Relaxed structures from a DFT study of these cases:
- MoF6 adsorbed on a full inhibitor layer of butylphosphonic acid (bound by BuPO3H2 → PC4H10O3* + ½ H2; 5.4 per nm²) on bare W(110)
- the reaction [C4H10O3P]H* + MoF6 → [C4H10O3P]MoF5* + HF at a full inhibitor layer of butylphosphonic acid (bound by BuPO3H2 → PC4H10O3* + ½ H2; 5.4 per nm²) on bare W(110)
- the reaction MoF6 → MoF5* + F* at a full inhibitor layer of butylphosphonic acid (bound by BuPO3H2 → PC4H10O3* + ½ H2; 5.4 per nm²) on bare W(110)
- MoF6 adsorbed on a full inhibitor layer of butylphosphonic acid (bound by BuPO3H2 → PC4H10O3* + ½ H2; 5.4 per nm²), less one molecule per cell, on bare W(110)
- the reaction [C4H9O3P]H* + MoF6 → [C4H9O3P]MoF5* + HF at a full inhibitor layer of butylphosphonic acid (bound by BuPO3H2 → PC4H10O3* + ½ H2; 5.4 per nm²), less one molecule per cell, on bare W(110)

They can include metastable forms and reference structures, such as a clean host or a free molecule. Learned potentials proposed many of the starting structures, and made any amorphous part.

A slab (C32F6H80MoO24P8W84), relaxed in r2SCAN+rVV10 with the first 42 atoms held:
235
Lattice="12.9382 0 0 -5.9863 11.47 0 0 0 32.5" pbc="T T F"
W 3.862 0.273 6
W 11.586 0.819 6
W 6.373 1.365 6
W 1.159 1.912 6
W 8.883 2.458 6
W 3.669 3.004 6
W -1.545 3.55 6
W 6.179 4.096 6
W 0.965 4.643 6
W 8.69 5.189 6
W 3.476 5.735 6
W -1.738 6.281 6
W 5.986 6.827 6
W 0.772 7.374 6
W 8.497 7.92 6
W 3.283 8.466 6
W -1.931 9.012 6
W 5.793 9.558 6
W 0.579 10.104 6
W -4.635 10.651 6
W 3.09 11.197 6
W 0 0 8.235
W 7.724 0.546 8.235
W 2.51 1.092 8.235
W 10.235 1.639 8.235
W 5.021 2.185 8.235
W -0.193 2.731 8.235
W 7.531 3.277 8.235
W 2.317 3.823 8.235
W 10.042 4.37 8.235
W 4.828 4.916 8.235
W -0.386 5.462 8.235
W 7.338 6.008 8.235
W 2.124 6.554 8.235
W -3.09 7.101 8.235
W 4.635 7.647 8.235
W -0.579 8.193 8.235
W 7.145 8.739 8.235
W 1.931 9.285 8.235
W -3.283 9.832 8.235
W 4.441 10.378 8.235
W -0.772 10.924 8.235
W 8.481 7.907 10.438
W -1.934 9.019 10.424
W 3.863 0.281 10.461
W 11.583 0.838 10.516
W 6.375 1.37 10.458
W 1.153 1.918 10.486
W 8.912 2.463 10.5
W 3.67 2.998 10.456
W -1.539 3.548 10.482
W 6.186 4.09 10.468
W 0.965 4.634 10.471
W 8.684 5.168 10.475
W 3.475 5.732 10.464
W -1.741 6.274 10.454
W 5.978 6.824 10.456
W 0.772 7.366 10.469
W 3.275 8.46 10.477
W 5.783 9.557 10.476
W 0.58 10.093 10.45
W -4.649 10.659 10.453
W 3.097 11.201 10.5
W 7.662 0.529 12.582
W 4.848 4.901 12.623
W -3.1 7.134 12.568
W -0.601 8.233 12.631
W 7.13 8.709 12.632
W -3.317 9.798 12.582
W -0.773 10.931 12.619
W 0.031 0.01 12.678
W 2.562 1.061 12.665
W 5.057 2.172 12.693
W 7.539 3.265 12.72
W 2.376 3.831 12.65
W 10.002 4.391 12.707
W -0.444 5.452 12.665
W 7.337 5.989 12.669
W 2.065 6.582 12.674
W 4.613 7.601 12.664
W 1.896 9.263 12.665
W 4.517 10.28 12.689
W 10.306 1.738 12.784
W -0.123 2.717 12.76
F 9.294 0.222 13.928
O -0.57 5.706 14.704
O -0.521 8.206 14.702
F 1.997 9.689 14.726
O 2.713 0.815 14.774
O 5.163 2.135 14.783
O 7.488 3.081 14.798
O 2.603 3.807 14.762
O 7.495 6.018 14.8
O 1.635 6.866 14.822
O 7.149 8.744 14.755
O -3.362 9.741 14.755
O -1.133 10.892 14.826
O 6.957 11.318 14.843
O 0.406 2.635 14.888
O 9.766 4.8 14.867
O -3.172 7.233 14.872
O 4.626 7.426 14.871
O 10.342 2.102 14.978
H 4.013 4.307 15.026
O 4.841 4.917 14.957
H -3.428 8.193 15.048
O 4.924 9.908 15.011
H 4.592 8.968 15.148
P 8.907 5.969 15.344
P 0.143 6.943 15.27
P -2.675 10.993 15.278
P 6.49 9.966 15.364
H -0.587 10.311 15.431
P 6.506 2.158 15.53
O 7.111 0.751 15.717
P 1.497 3.313 15.701
H 2.391 6.345 15.727
H -2.061 4.354 15.765
P 4.524 6.242 15.807
H -0.477 1.041 16
P 10.815 2.328 16.368
O 3.149 5.998 16.413
O -1.569 3.818 16.479
H -0.127 4.36 16.474
O 0.858 4.5 16.5
F 3.61 11.423 16.472
Mo 1.966 10.552 16.566
F 0.147 9.887 16.745
O 11.981 1.378 16.802
H 3.04 1.817 16.806
H 5.475 3.671 17.008
H -2.036 8.901 17.041
C 2.361 2.6 17.107
C 8.727 6.014 17.138
C -0.138 6.97 17.054
F 2.794 8.935 17.139
C -2.652 10.957 17.063
C 6.214 2.883 17.159
H 6.301 5.591 17.202
H -0.842 6.147 17.152
H 6.069 7.323 17.212
H -0.711 7.88 17.196
C 6.769 9.911 17.151
H 2.99 3.476 17.329
H 8.08 5.15 17.319
C 5.547 6.367 17.265
H 8.099 6.891 17.313
H 7.383 9.02 17.314
H 2.454 0.026 17.407
H 4.208 0.071 17.361
H 7.156 3.377 17.414
H -5.522 10.769 17.355
H 8.969 1.538 17.749
H 9.17 3.294 17.727
C -2.575 9.575 17.703
C 9.699 2.339 17.783
H -3.584 9.163 17.805
H -2.381 5.178 17.899
H 1.725 6.262 17.945
H 4.931 10.757 17.876
H 4.99 9.03 18.022
H -2.515 6.912 18.114
C 5.595 9.935 18.124
H 4.771 1.673 18.208
C -3.072 5.977 18.151
C 0.87 6.876 18.205
H 6.421 1.075 18.325
C 5.813 1.98 18.32
H 0.582 2.846 18.312
H 1.245 1.244 18.399
C 1.527 2.302 18.355
H 1.25 7.872 18.438
F 1.87 11.121 18.411
H 4.229 5.272 18.579
C 4.747 6.237 18.568
H 3.962 6.997 18.599
H -0.917 10.1 18.96
H 11.149 1.388 19.07
C 10.498 2.266 19.094
C -1.906 9.646 19.073
H 11.16 3.137 19.181
H -0.089 5.238 19.218
C 0.201 6.275 19.44
H -1.733 8.632 19.443
H 8.537 5.023 19.548
C 2.247 2.701 19.637
H 2.478 3.771 19.578
C 9.355 5.751 19.578
H 8.291 7.645 19.624
C 6.054 10.092 19.568
H 3.212 2.187 19.699
C 5.973 2.686 19.663
H 6.963 3.154 19.692
H 5.248 3.503 19.741
H 6.465 5.63 19.704
H -0.728 6.809 19.667
H 6.555 11.063 19.68
C 5.644 6.349 19.79
H 6.104 7.34 19.802
H 6.811 9.337 19.817
H -2.873 11.463 19.77
C -2.737 10.425 20.084
H 8.963 1.289 20.224
H 10.15 5.281 20.167
H -3.733 9.987 20.2
C 9.604 2.172 20.324
C 8.903 7.023 20.281
H 4.118 10.738 20.287
H 8.934 3.035 20.365
H 4.395 9.013 20.438
H 2.04 5.771 20.466
C 4.877 9.99 20.527
H -3.177 7.619 20.589
C 1.11 6.31 20.659
H 6.551 0.92 20.767
C 5.832 1.74 20.847
H 0.467 2.947 20.84
H 4.835 1.297 20.888
C 1.423 2.418 20.882
H 1.376 7.34 20.913
H 1.204 1.351 20.975
H 4.453 5.12 21.127
C 4.9 6.118 21.097
H -2.261 10.442 21.066
H 4.093 6.841 21.226
H 8.31 6.807 21.171
H 0.638 5.858 21.534
H 11.119 1.27 21.587
C 10.414 2.105 21.61
H 5.181 10.124 21.567
H 6.004 2.256 21.794
H 1.941 2.734 21.789
H 10.995 3.02 21.755
H 5.569 6.208 21.955
H 9.772 1.976 22.483

A slab (C32F6H80MoO24P8W84, net moment 2 μB), relaxed in r2SCAN+rVV10 with the first 42 atoms held:
235
Lattice="12.9382 0 0 -5.9863 11.47 0 0 0 32.5" pbc="T T F"
W 3.862 0.273 6
W 11.586 0.819 6
W 6.373 1.365 6
W 1.159 1.912 6
W 8.883 2.458 6
W 3.669 3.004 6
W -1.545 3.55 6
W 6.179 4.096 6
W 0.965 4.643 6
W 8.69 5.189 6
W 3.476 5.735 6
W -1.738 6.281 6
W 5.986 6.827 6
W 0.772 7.374 6
W 8.497 7.92 6
W 3.283 8.466 6
W -1.931 9.012 6
W 5.793 9.558 6
W 0.579 10.104 6
W -4.635 10.651 6
W 3.09 11.197 6
W 0 0 8.235
W 7.724 0.546 8.235
W 2.51 1.092 8.235
W 10.235 1.639 8.235
W 5.021 2.185 8.235
W -0.193 2.731 8.235
W 7.531 3.277 8.235
W 2.317 3.823 8.235
W 10.042 4.37 8.235
W 4.828 4.916 8.235
W -0.386 5.462 8.235
W 7.338 6.008 8.235
W 2.124 6.554 8.235
W -3.09 7.101 8.235
W 4.635 7.647 8.235
W -0.579 8.193 8.235
W 7.145 8.739 8.235
W 1.931 9.285 8.235
W -3.283 9.832 8.235
W 4.441 10.378 8.235
W -0.772 10.924 8.235
W 8.485 7.908 10.44
W -1.924 9.02 10.431
W -4.647 10.655 10.447
W 3.865 0.281 10.454
W 11.591 0.834 10.482
W 6.382 1.373 10.462
W 1.151 1.912 10.47
W 8.894 2.461 10.493
W 3.671 3.009 10.466
W -1.552 3.539 10.478
W 6.188 4.096 10.477
W 0.961 4.639 10.474
W 8.685 5.175 10.48
W 3.473 5.735 10.456
W -1.737 6.273 10.463
W 5.977 6.819 10.457
W 0.772 7.374 10.472
W 3.274 8.46 10.465
W 5.786 9.56 10.474
W 0.594 10.108 10.456
W 3.106 11.207 10.478
W 5.008 2.201 12.649
W 2.365 3.824 12.623
W -3.076 7.142 12.606
W 4.602 7.614 12.646
W -0.571 8.236 12.641
W 7.131 8.714 12.645
W -3.3 9.811 12.556
W 4.484 10.361 12.631
W -0.784 10.945 12.649
W 0.02 0 12.674
W 7.744 0.542 12.66
W 2.533 1.037 12.656
W -0.148 2.709 12.712
W 7.494 3.265 12.746
W 9.989 4.393 12.707
W 4.844 4.937 12.692
W -0.44 5.441 12.665
W 7.357 6.003 12.679
W 2.066 6.569 12.676
W 1.962 9.29 12.673
W 10.258 1.672 12.768
F 7.826 0.306 14.618
O 7.582 6.056 14.749
O -0.436 8.216 14.712
O -1.032 10.949 14.71
O 2.699 0.746 14.79
O 4.837 2.41 14.805
O 0.267 2.527 14.783
O 2.604 3.47 14.826
O 9.753 4.741 14.799
O 5.073 5.083 14.751
O -0.568 5.722 14.823
O 1.694 6.748 14.777
O -3.109 7.245 14.791
O 4.472 7.496 14.787
O 7.14 8.763 14.757
F 2.129 9.338 14.762
O -3.28 9.762 14.776
O 6.93 11.319 14.836
O 10.164 1.822 14.855
O 7.234 3.199 14.901
H 3.534 2.997 14.961
H -3.095 8.793 15.02
H 4.605 8.923 15.098
O 4.902 9.909 15.093
P 9.02 6.024 15.267
P 0.244 6.97 15.271
P -2.44 11.043 15.269
P 6.473 9.972 15.384
H 6.897 0.679 15.584
P 4.618 6.229 15.649
P 6.086 2.607 15.706
P 1.321 3.109 15.687
H -2.166 4.207 15.69
H 0.101 4.822 15.708
H 2.523 6.04 15.757
H 12.238 0.894 15.983
O 6.468 1.225 16.309
P 10.594 2.185 16.251
O -1.682 3.591 16.34
O 0.843 4.425 16.304
O 3.309 5.779 16.346
F 3.376 11.322 16.541
O 11.714 1.213 16.768
Mo 2.202 9.931 16.768
F 0.366 10.183 16.844
H 1.387 1.149 16.939
H 6.512 5.883 16.933
H 6.106 7.552 16.873
H -1.665 8.904 16.888
C 5.681 6.564 17.045
C 1.775 2.15 17.117
H 2.865 2.071 17.132
H 4.714 3.98 17.11
C 8.875 6.005 17.068
C 0.188 7.182 17.066
F 3.033 8.302 17.105
C -2.372 10.914 17.052
H -0.886 7.14 17.228
H 0.4 8.241 17.197
C 6.803 9.953 17.175
C 5.625 3.401 17.268
H 8.237 5.138 17.265
H 8.264 6.883 17.3
H -1.449 11.422 17.338
H 8.538 1.563 17.375
H 8.894 3.279 17.393
H -3.326 9.023 17.446
H 7.447 9.086 17.352
H -5.511 10.833 17.358
C 9.33 2.285 17.524
H 6.416 4.107 17.525
C -2.328 9.469 17.54
H -3.211 11.437 17.499
H -2.152 5.204 17.723
H 1.847 6.002 17.846
H 4.92 10.738 17.843
H -2.365 6.935 17.947
C -2.868 5.974 18.011
H 5.076 9.019 18.073
C 5.617 9.962 18.14
H 4.652 1.711 18.222
C 0.887 6.386 18.176
C 5.451 2.423 18.441
C 1.247 2.719 18.433
H 0.165 2.86 18.359
H 0.274 5.517 18.426
C 5.074 6.457 18.446
H 6.354 1.822 18.552
H 1.679 3.708 18.608
H 4.546 5.509 18.558
H 4.316 7.228 18.594
F 2.233 10.39 18.657
C 9.93 2.155 18.928
H 10.536 1.247 18.986
C -1.852 9.368 18.985
H 10.609 2.994 19.122
H -0.874 9.853 19.07
H 1.807 8.046 19.202
H -1.691 8.315 19.226
H 6.735 7.48 19.347
H 1.22 0.786 19.356
H 6.878 5.743 19.353
C 1.126 7.221 19.432
H 9.029 4.868 19.54
C 9.653 5.766 19.465
C 6.163 6.558 19.505
C 1.574 1.794 19.592
C 6.013 10.214 19.59
H 2.662 1.719 19.694
H 4.171 3.612 19.717
H 6.469 11.207 19.668
H 8.129 2.907 19.845
C 5.145 3.109 19.765
H 9.022 6.603 19.785
H 0.2 7.69 19.773
H 8.29 1.158 19.861
H 5.886 3.895 19.942
H -3.814 9.488 19.903
H 6.78 9.501 19.913
H -2.952 11.024 19.868
C 8.847 2.091 19.998
C -2.826 9.95 19.999
H -1.461 4.79 20.13
H 2.623 5.869 20.227
H 4.062 10.89 20.249
C -2.095 5.637 20.407
H -1.469 6.53 20.383
H 4.296 9.175 20.411
C 4.803 10.136 20.512
C 1.706 6.369 20.552
H 4.468 1.306 20.778
H -0.126 2.312 20.829
C 5.171 2.128 20.931
C 0.964 2.254 20.907
H 0.999 5.594 20.861
C 5.643 6.517 20.935
H 6.164 1.687 21.041
H -2.477 9.783 21.02
H 5.093 5.594 21.129
H 4.965 7.347 21.134
H 1.331 3.246 21.182
C 9.415 2.17 21.408
H -2.42 5.489 21.438
H 1.95 6.97 21.431
H 10.136 1.368 21.584
H 9.931 3.119 21.57
H 5.086 10.268 21.559
H 1.205 1.569 21.722
H 6.462 6.575 21.655
H 4.911 2.618 21.872
H 8.631 2.082 22.162

A slab (C32H80O24P8W84), relaxed in r2SCAN+rVV10 with the first 42 atoms held:
228
Lattice="12.9382 0 0 -5.9863 11.47 0 0 0 30" pbc="T T F"
W 3.862 0.273 6
W 11.586 0.819 6
W 6.373 1.365 6
W 1.159 1.912 6
W 8.883 2.458 6
W 3.669 3.004 6
W -1.545 3.55 6
W 6.179 4.096 6
W 0.965 4.643 6
W 8.69 5.189 6
W 3.476 5.735 6
W -1.738 6.281 6
W 5.986 6.827 6
W 0.772 7.374 6
W 8.497 7.92 6
W 3.283 8.466 6
W -1.931 9.012 6
W 5.793 9.558 6
W 0.579 10.104 6
W -4.635 10.651 6
W 3.09 11.197 6
W 0 0 8.235
W 7.724 0.546 8.235
W 2.51 1.092 8.235
W 10.235 1.639 8.235
W 5.021 2.185 8.235
W -0.193 2.731 8.235
W 7.531 3.277 8.235
W 2.317 3.823 8.235
W 10.042 4.37 8.235
W 4.828 4.916 8.235
W -0.386 5.462 8.235
W 7.338 6.008 8.235
W 2.124 6.554 8.235
W -3.09 7.101 8.235
W 4.635 7.647 8.235
W -0.579 8.193 8.235
W 7.145 8.739 8.235
W 1.931 9.285 8.235
W -3.283 9.832 8.235
W 4.441 10.378 8.235
W -0.772 10.924 8.235
W 0.569 10.1 10.445
W 3.852 0.279 10.482
W 11.595 0.836 10.469
W 6.374 1.369 10.476
W 1.149 1.905 10.48
W 8.9 2.474 10.468
W 3.662 3.005 10.48
W -1.556 3.528 10.466
W 6.182 4.1 10.481
W 0.965 4.639 10.47
W 8.689 5.172 10.483
W 3.478 5.74 10.469
W -1.727 6.277 10.454
W 5.984 6.819 10.476
W 0.784 7.399 10.46
W 8.492 7.911 10.457
W 3.282 8.457 10.451
W -1.926 9.023 10.455
W 5.789 9.556 10.474
W -4.639 10.656 10.474
W 3.093 11.201 10.464
W -0.393 5.453 12.543
W 7.707 0.549 12.567
W 2.306 3.849 12.641
W 2.076 6.594 12.636
W -3.046 7.108 12.586
W -3.297 9.8 12.637
W 4.436 10.361 12.57
W 2.52 1.072 12.727
W 10.239 1.632 12.711
W 5.007 2.203 12.695
W -0.205 2.705 12.701
W 7.555 3.261 12.704
W 10.059 4.354 12.708
W 4.848 4.924 12.69
W 7.397 5.985 12.689
W 4.606 7.647 12.678
W -0.565 8.194 12.676
W 7.131 8.705 12.674
W 1.936 9.341 12.663
W -0.791 10.939 12.664
W 6.951 11.461 12.687
O 5.157 5.059 14.75
O 2.706 0.814 14.843
O 9.992 1.199 14.8
O 5.019 2.336 14.786
O 7.459 3.139 14.815
O 7.687 5.987 14.815
O 7.156 8.735 14.781
O 1.87 9.358 14.761
O -3.246 9.756 14.819
O -1.029 10.957 14.773
O 6.902 11.291 14.832
O -0.011 2.606 14.856
O 2.12 3.925 14.944
O 1.694 6.822 14.854
O -2.998 7.195 14.871
O 4.469 7.492 14.85
O -0.408 8.17 14.86
O 9.978 4.723 14.972
H -3.217 8.163 15.073
P 1.041 8.205 15.308
P -2.503 11.033 15.266
H 6.118 0.238 15.394
P 9.095 5.925 15.352
H 4.704 8.908 15.381
P 6.352 2.37 15.516
H 2.741 4.571 15.474
H -0.909 4.908 15.456
H 2.371 6.391 15.534
P 6.598 9.952 15.498
P 4.647 6.179 15.637
P 0.771 3.567 15.687
O 5.032 9.825 15.664
O 6.817 0.88 15.759
H 12.23 0.985 15.927
H 9.773 3.483 16.007
O -0.088 4.856 15.994
P 10.154 1.372 16.276
O 3.303 5.699 16.251
O 11.657 1.187 16.716
O 9.726 2.807 16.75
H 2.444 11.313 16.673
H 6.233 7.453 16.842
H -1.441 9.049 16.899
H 5.596 4.011 16.994
H 6.495 5.748 17.006
C 5.723 6.509 17.041
H 1.582 1.914 17.08
C 8.985 6.001 17.138
C 1.334 8.337 17.087
H 2.399 8.603 17.115
H -4.934 10.837 17.145
C -2.307 11.009 17.06
H 4.558 0.161 17.235
C 6.152 3.09 17.155
H 7.951 9.093 17.207
C 7.321 9.986 17.155
C 9.234 0.22 17.303
C 1.359 2.971 17.268
H 2.329 3.46 17.419
H 8.346 5.158 17.418
H 8.411 6.905 17.369
H 0.804 9.241 17.405
H 7.163 3.369 17.473
H 3.921 10.856 17.497
H 2.847 0.039 17.558
C -2.041 9.611 17.622
H 1.625 6.295 17.683
H -2.016 6.774 17.695
H -2.983 9.062 17.72
H -2.146 5.023 17.804
H 4.417 2.122 17.992
C -2.687 5.958 17.98
C 1.094 7.176 18.048
H 0.036 6.904 18.082
C 5.472 2.267 18.242
H 5.926 1.273 18.297
H -0.488 2.698 18.348
H 8.109 1.705 18.385
C 5.038 6.506 18.403
H 5.7 9.259 18.402
C 6.437 10.07 18.395
H 5.88 11.007 18.38
C 0.489 3.158 18.504
H 4.401 5.621 18.489
H 4.359 7.362 18.483
C 8.69 0.809 18.605
H 0.321 4.226 18.673
H -0.407 10.231 18.871
H 7.992 0.085 19.045
C -1.323 9.634 18.97
H 10.523 1.786 19.169
H -0.999 8.617 19.205
H 6.713 5.67 19.446
H 2.574 8.019 19.361
H 1.406 1.488 19.482
C -3.071 6.067 19.455
C 6.043 6.53 19.547
H 6.679 7.415 19.451
C 1.611 7.504 19.452
C 9.762 1.148 19.633
C 5.58 2.938 19.608
H 5.032 3.884 19.586
H -3.575 7.027 19.622
H 7.872 9.074 19.643
C 7.299 10.008 19.649
H -4.892 10.806 19.598
C 1.176 2.535 19.715
H 9.119 5.295 19.673
H 6.629 3.199 19.792
H 10.271 0.227 19.93
H 2.143 3.028 19.869
H 2.496 5.574 19.866
H 0.943 8.22 19.943
H -2.546 11.16 19.923
C -2.145 10.166 20.133
H -1.409 4.955 20.264
C 1.785 6.268 20.323
H -1.161 6.703 20.259
C -1.904 5.917 20.413
H -2.985 9.505 20.351
H 0.842 5.736 20.451
H 4.015 1.819 20.611
H 8.781 2.822 20.596
C 5.069 2.068 20.746
H 5.625 1.128 20.795
H -0.63 2.147 20.844
C 9.196 1.846 20.861
C 5.387 6.511 20.92
C 0.353 2.601 20.992
H 4.673 7.331 21.026
H 5.718 9.387 20.999
C 6.521 10.126 20.951
H -1.539 10.244 21.039
H 4.835 5.581 21.081
H 6.07 11.114 21.05
H 8.393 1.257 21.314
H 0.197 3.633 21.311
H 2.16 6.523 21.316
H -2.23 5.967 21.454
H 9.96 2.009 21.624
H 5.172 2.569 21.71
H 6.125 6.604 21.719
H 0.847 2.073 21.811
H 7.169 9.97 21.816

A slab (C32F6H80MoO24P8W84), relaxed in r2SCAN+rVV10 with the first 42 atoms held:
235
Lattice="12.9382 0 0 -5.9863 11.47 0 0 0 32.5" pbc="T T F"
W 3.862 0.273 6
W 11.586 0.819 6
W 6.373 1.365 6
W 1.159 1.912 6
W 8.883 2.458 6
W 3.669 3.004 6
W -1.545 3.55 6
W 6.179 4.096 6
W 0.965 4.643 6
W 8.69 5.189 6
W 3.476 5.735 6
W -1.738 6.281 6
W 5.986 6.827 6
W 0.772 7.374 6
W 8.497 7.92 6
W 3.283 8.466 6
W -1.931 9.012 6
W 5.793 9.558 6
W 0.579 10.104 6
W -4.635 10.651 6
W 3.09 11.197 6
W 0 0 8.235
W 7.724 0.546 8.235
W 2.51 1.092 8.235
W 10.235 1.639 8.235
W 5.021 2.185 8.235
W -0.193 2.731 8.235
W 7.531 3.277 8.235
W 2.317 3.823 8.235
W 10.042 4.37 8.235
W 4.828 4.916 8.235
W -0.386 5.462 8.235
W 7.338 6.008 8.235
W 2.124 6.554 8.235
W -3.09 7.101 8.235
W 4.635 7.647 8.235
W -0.579 8.193 8.235
W 7.145 8.739 8.235
W 1.931 9.285 8.235
W -3.283 9.832 8.235
W 4.441 10.378 8.235
W -0.772 10.924 8.235
W 8.489 7.904 10.441
W -1.926 9.014 10.442
W -4.642 10.654 10.449
W 3.863 0.284 10.462
W 11.585 0.831 10.479
W 6.381 1.373 10.478
W 1.151 1.906 10.465
W 8.908 2.471 10.484
W 3.666 3.01 10.469
W -1.555 3.522 10.465
W 6.183 4.104 10.47
W 0.964 4.639 10.478
W 8.694 5.178 10.483
W 3.476 5.739 10.461
W -1.727 6.265 10.464
W 5.977 6.822 10.462
W 0.781 7.394 10.463
W 3.279 8.465 10.464
W 5.781 9.561 10.474
W 0.577 10.104 10.455
W 3.095 11.209 10.491
W 7.698 0.563 12.615
W 2.331 3.836 12.638
W -0.39 5.436 12.572
W 2.083 6.585 12.648
W -3.053 7.138 12.623
W 7.132 8.702 12.637
W -3.3 9.811 12.565
W 4.461 10.359 12.64
W -0.794 10.929 12.643
W 2.536 1.071 12.674
W 5.015 2.2 12.686
W -0.201 2.692 12.688
W 7.548 3.288 12.685
W 4.849 4.92 12.691
W 7.382 6.001 12.703
W 4.604 7.625 12.668
W -0.575 8.188 12.668
W 1.933 9.344 12.682
W -5.964 11.466 12.664
W 10.218 1.648 12.794
W 10.043 4.38 12.756
O 7.469 3.214 14.742
O 5.15 5.036 14.747
O 7.671 6.008 14.74
O -3.071 7.25 14.748
O 7.147 8.734 14.724
O 2.704 0.811 14.775
O 5.069 2.292 14.784
O -0.004 2.576 14.779
O 9.9 4.743 14.787
O 1.749 6.813 14.765
O 4.514 7.484 14.842
O -0.434 8.092 14.794
O 1.8 9.311 14.764
O -3.287 9.796 14.82
O -1.029 10.926 14.791
O 7.019 11.29 14.753
O 9.903 1.541 14.917
O 2.234 3.736 14.939
H -3.055 8.833 15.046
H 4.642 9.002 15.182
O 4.972 9.956 15.161
H 6.298 0.195 15.295
P 9.125 5.989 15.267
P 1.012 8.104 15.282
P -2.472 11.105 15.28
O 7.039 0.856 15.403
P 6.446 2.338 15.439
H 2.808 4.414 15.439
P 6.565 9.978 15.373
H 2.458 6.266 15.546
P 0.821 3.496 15.633
P 4.653 6.168 15.631
O 0.199 4.928 15.711
H 12.105 1.063 15.829
H 2.675 10.821 16.037
H -0.725 4.823 16.074
O 3.26 5.704 16.176
P 10.037 1.21 16.394
O 11.578 0.945 16.648
H 1.704 1.824 16.885
F -1.683 4.025 16.902
H -1.507 9.165 16.934
C 3.173 11.2 16.925
H 10.48 3.362 17.024
H 6.017 3.953 17.004
C 8.961 6.125 17.046
H 6.125 7.422 16.967
C 6.371 2.929 17.124
H 6.435 5.726 17.117
C 5.632 6.458 17.105
H 8.227 6.934 17.122
C 1.195 8.156 17.068
H 7.787 9.102 17.144
C 7.098 9.952 17.102
H 3.959 10.482 17.143
C -2.416 11.108 17.052
C 1.081 2.677 17.184
H 2.24 8.47 17.189
H -5.227 10.855 17.178
H 4.394 0.306 17.303
H 0.095 2.278 17.433
O 9.668 2.362 17.371
H 7.416 2.989 17.445
H 8.448 5.219 17.38
H 0.602 9.016 17.39
H 2.665 0.089 17.46
H -2.159 7.178 17.557
C -2.154 9.72 17.622
H 1.548 6.118 17.672
H -3.094 9.166 17.665
H 1.261 10.851 17.839
H 4.486 2.198 17.884
H -0.112 6.626 17.899
C -2.824 6.434 18.001
C 0.926 6.957 17.979
C 2.224 11.278 18.131
C 5.538 2.226 18.188
H -2.23 5.545 18.177
H 5.879 1.193 18.299
H 2.613 3.812 18.251
H 5.515 9.042 18.291
C 6.163 9.924 18.308
H 5.525 10.799 18.29
H 8.009 0.835 18.419
C 1.623 3.372 18.423
H 4.239 5.498 18.445
C 4.839 6.412 18.412
H 4.113 7.234 18.436
H 0.94 4.172 18.698
H -0.579 10.361 18.903
H 3.041 9.497 18.979
C -1.495 9.768 18.992
H -3.66 7.991 19.235
H 2.448 1.597 19.286
F 8.958 4.136 19.253
C -3.391 6.936 19.334
H -1.183 8.758 19.252
C 2.797 10.509 19.323
F -1.26 3.773 19.404
C 1.249 7.325 19.426
F 11.135 1.218 19.463
H 0.722 1.791 19.542
C 1.675 2.331 19.542
C 5.659 2.927 19.543
H 5.005 3.804 19.546
H 8.611 6.41 19.53
H 2.253 7.756 19.465
H 6.458 5.652 19.594
C 5.737 6.474 19.639
H 6.328 7.393 19.616
H 7.649 9.085 19.612
C 6.979 9.949 19.597
H -5.313 10.834 19.577
H 3.751 10.957 19.595
Mo 10.09 2.734 19.688
H 6.681 3.291 19.664
H 0.583 8.124 19.752
H -2.744 11.317 19.872
C -2.347 10.332 20.118
F 8.491 1.824 20.198
H 1.999 5.467 20.218
H 0.245 5.612 20.319
H -3.191 9.681 20.345
H 0.902 10.135 20.338
C 1.183 6.165 20.401
H -1.498 7.198 20.392
C -2.478 6.739 20.535
H 4.308 1.625 20.64
C 1.926 10.43 20.569
H 6.015 1.179 20.749
C 5.321 2.02 20.714
H -2.307 5.679 20.725
C 1.92 2.877 20.939
C 4.945 6.395 20.936
H 5.412 9.148 20.871
C 6.137 9.965 20.865
H 2.833 3.476 20.99
H 4.42 5.44 21.018
H 4.191 7.185 20.989
H -1.755 10.44 21.029
H 5.587 10.9 20.963
H 1.894 11.389 21.081
H 1.084 3.498 21.26
H 2.325 9.689 21.266
H 1.279 6.516 21.431
H -2.917 7.174 21.435
F 10.372 3.059 21.496
H 2.027 2.059 21.656
H 5.401 2.555 21.662
H 6.767 9.854 21.75
H 5.595 6.493 21.807
